[r²SCAN] tetragonal ordered AlP0.5As0.5 [P-4m2, tetragonal], at 1 GPa (remark: without LO-TO splitting): ω_max(Γ) = 425 cm-1
[r²SCAN] orthorhombic In2Ga2N3As [Pmm2, orthorhombic], (010) in-plane biaxial strain of +1.2% (remark: without LO-TO splitting): ω_max(Γ) = 551 cm-1
[PET-MAD-S 1.6 (machine-learned potential)] SrPbP [P4/nmm], at 3 GPa (remark: without LO-TO splitting): ω_max(Γ) = 338 cm-1
[rVV10] NbBSe [R-3m] (remark: without LO-TO splitting): ω_max(Γ) = 624 cm-1